DFT results

the gas-phase oxidative addition TaHCp2 + HF → TaH2Cp2F was studied in ωB97X-D3(BJ), where its Hirshfeld partial charge on Ta in the reaction product equals 0.40 e.
Within ωB97X-D3(BJ), vapor-phase SiHCl insertion into a bond of Ta(CH₃)₃Cl₂ producing Ta(SiHClCH₃)(CH₃)₂Cl₂ is found to have a Hirshfeld partial charge on Ta in the reaction product of 0.52 e and a Hirshfeld partial charge on Si in the reaction product of 0.20 e.